Within PBEsol+DMFT, CoGaGe in P4/nmm (-1.2% equibiaxial strain in (001)) is found to have a calculated E_g of 0.00 eV.